{"compound": "zinc-blende SiGe", "space_group": "F-43m, #216", "system": "Ag_Si center, an ordered alloy, charge -1, spin 1, about C3v symmetry, nucleus: Ge with 3 Si at 2.36 to 2.37 Å and 1 Ag at 2.44 Å, 2.44 Å from the atom with the most spin", "method": "HSE06", "remark": "the ground state is unsure", "site spin magnetisation (Voronoi-cell integration) [electrons]": 0.009, "PAW-sphere s spin population of the atom [electrons]": -0.004, "spin-up minus spin-down p occupation in the atom's PAW sphere [electrons]": -0.001, "d-orbital spin population in the atom's PAW sphere [electrons]": 0.005}
{"compound": "bare silicon (001) surface with a 2×1 reconstruction", "system": "band of the antisymmetric Si-C stretch of C bonded to four Si (mixed with the rock of SiH3 bonded to Si; rock of SiH2 bonded to C and Si; the lower in wavenumber of 2 such; one mode per cell) at the reacting site after the step Si2H6(g) → Si2H5* + H* (at the two atoms of one dimer (bare Si and bare C)), computational cell 2.4 nm² in area", "method": "PBEsol", "remark": "the product may have lower forms", "mean internuclear distance r of the bonds taking part in the stretch [Å]": 1.944}